Calculated properties

According to LAK on r2SCAN geometries, an O atom (bonded to 3 Ga; 2.55 Å from the defect) at interstitial H (charge -1; as H on metal; nearest metals Ga at 1.6 Å, Ga at 1.9 Å, Ga at 2.9 Å, Ga at 3.0 Å and Ga at 3.4 Å) in amorphous form of Ga2O3 (remark: such values missed their lab check; a learned potential made the glass; usually not the lowest form at this charge; includes a lasting rearrangement of the glass) has a ¹⁷O quadrupolar coupling constant C_Q of 5.41 MHz. According to PBEsol ΔSCF on HSE06 geometries, an N atom (bonded to 3 Ga at 1.84 to 1.85 Å; 2.1 Å from the defect's centre; 6.1 Å into the GaN from the interface at the N face (000-1) of GaN) at a Ga vacancy (charge -3; 6.1 Å into the GaN from the interface at the Ga face (0001) of GaN) in a stack of Al2O3-covered GaN(0001) (remark: atoms' shifts narrowly missed their lab check; one small model of the interface; the glass has partly ordered) has a ΔBE (N 1s, same atom, with defect minus without) of -2.25 eV, a N 1s initial-state shift referenced to the same atom without the defect of -2.29 eV and a screening part of the defect-induced N 1s core-level shift (same atom, with vs. without the defect) of 0.04 eV. According to HISS, the N-H pair (N(O)–H(i)) in alpha-quartz silica (net spin 1 μB at charge -1 and 0 μB at charge -2, in a metastable form at charge -2) (remark: one charge is never the lowest (negative U); the pair isn't bound at some charges; one vibration describes it poorly; such values missed their lab check) has a Huang–Rhys factor in charge state -1, starting from the geometry of charge state -2 of 24, a 1D effective phonon energy ħΩ, charge -1, -1/-2 CCD of 104 meV, a 1D effective phonon energy ħΩ, charge -2, -1/-2 CCD of 51 meV and a 0 K emission peak width (FWHM) for capture of a VBM hole by the -2 charge state of 0.58 eV. According to r2SCAN on r2SCAN+rVV10 geometries, a vacancy of O at the head-to-tail 90° domain wall on (011) in polar orthorhombic (Pca21) HfO2 (a twin that exchanges b and c, by the operation (a,c,b), charge 0, defect at (0.25, 0.75, 0.25) of the non-polar parent's cell, O site 3-fold in one domain and 4-fold in the other, one defect per 74 Å² of wall, wall moving with oxygen staying in its cation tetrahedron) (remark: not checked against measurements) has a clean-wall barrier for an equal wall area of 0.064 eV. According to LAK on r2SCAN geometries, an O atom (bonded to 2 In and 2 Zn; 3.88 Å from the defect) at an O vacancy (charge +2; the missing O was bonded to 2 In and 2 Zn; nearest metals Zn at 2.4 Å, In at 2.5 Å, Zn at 2.7 Å, In at 2.8 Å and Zn at 2.9 Å) in indium zinc oxide (amorphous, 1 In per 1 Zn) (remark: such values missed their lab check; a learned potential made the glass) has a ¹⁷O quadrupolar coupling constant C_Q of -2.76 MHz. At the r2SCAN ΔSCF on HSE06 geometries level, an Al atom (bonded to 3 O at 1.75 to 1.81 Å and 1 In at 2.89 Å; 1.6 Å from the defect's centre; 0.3 Å into the amorphous Al2O3 from the interface) at an O vacancy (charge 0; 0.6 Å into the amorphous In3GaZn2O8 from the interface) in a stack of amorphous In3GaZn2O8 with an amorphous Al2O3 overlayer (remark: atoms' shifts narrowly missed their lab check; one small model of the interface; the frozen core made Al's shifts 12% off in test molecules) shows a ΔBE (Al 2p, same atom, with defect minus without) of -0.34 eV. At the HSE06 level, the Al-C pair (Al(Si)–C(N)) in β-silicon nitride (in its lowest form at each charge) (remark: the supercell may bias an open shell's anisotropy; not checked against measurements) shows a lowest principal value of the force dipole tensor at defect charge q = +1, Fermi level at the top of the valence band (positive when it dilates the crystal) of -4.2 eV, a second-largest principal value of the elastic dipole tensor P_ij at q = +1 with the Fermi level at the valence band edge (positive sign for expansion) of 12.2 eV and a highest principal component of the elastic dipole tensor, P_max (charge state +1, Fermi level at the valence band maximum, positive for expansion of the host) of 18.3 eV. According to harmonic transition-state theory on rev-vdW-DF2, WO2Cl2* → WO2Cl* + Cl* on W-precovered, Si-terminated tetragonal WSi2(112) (18.5 W/nm²) (1.24 nm² cell) (remark: this method missed its lab check on clean surfaces' barriers; the surface itself rearranges; an adsorbed state may be short-lived; it may split as it lands; the layer is metastable; may be too fast, as any rise to the separated fragments isn't counted) has a log₁₀ of the forward rate constant k_f (s⁻¹) at 200 °C of 9.3, a log₁₀ of the forward rate constant k_f (s⁻¹) at 300 °C of 10.0 and a log₁₀ of the forward rate constant k_f (s⁻¹) at 400 °C of 10.4.